formula; space group; theory; largest principal Born charge of Ta [e]
Ta2AlO6; P4_2/mnm; derived from Berry phases for the Born charges (r2SCAN); 7.03